First-principles data

According to r²SCAN molecular dynamics, one impact of a neutral 15 eV He atom on pristine W(100) (incident along the normal, on a line that passes 1.27 Å from W at the top and 1.01 Å from W 1.5 Å below the top, slab at 0 K) (remark: not checked against measurements; one trajectory, not a mean) has a number of broken bonds remaining in the slab of 0.00.